Simulation summary

compound; space group; method; lowest zone-centre optic mode frequency (negative when imaginary) [cm^-1]
Ag2HgPbTe4; I-42m; LDA; 26.48
ZrVS4; Cm; r2SCAN+D3(BJ); 99.51